Computed values

Within PBE, orthorhombic cesium vanadium chromium fluoride Cs3V2CrF12 in Amm2, No. 38 (remark: doubtful: it includes the strain energy of another functional's geometry) is found to have an excess enthalpy over a mechanical mixture of P-62m CsVF4 and P-62m CsCrF4 of 0.036 meV atom⁻¹.